Computed values

We ran PBEsol+U on the yttrium tin molybdenum oxide Y2SnMoO8 (I-4) and found that its computed direct band gap is 2.654 eV.